ZrN (Fm3̄m, #225), Y dissolved, rich limits set by the pure elements or spontaneous vacancies, ignoring other compounds by optB86b-vdW on r²SCAN geometries (remark: the same calculation in r2SCAN missed its lab check) -> equilibrium E_a for Zr-vacancy-assisted diffusion from the ground-state site, Zr-rich 7.23 eV, equilibrium E_a for Zr-vacancy-assisted diffusion from the ground-state site, N-rich 4.41 eV